First-principles data

| Crystal | Symmetry | System | Theory | Theoretical energy gap [eV] |
|---|---|---|---|---|
| CdGeN2 | P3m1 | +3% biaxial strain in the (10-10) plane, other dimensions held | DFT (LDA) | 0.00 |